First-principles data

* PdPtS2 in P2/m, (100) surface, 15.3 Å film: GGA-PBEsol CBM depth below vacuum 5.4 eV
* Co2NiSi6 in No. 164, As_{Si} defect (next to 1 Co and 3 Ni), substituted fraction x = 1/24: GGA-PBEsol lattice constant a 3.786 Å, c-axis length 9.224 Å, mean dopant-site bond length (CN = 4) 2.339 Å, relative variation of the volume per atom 1.070 %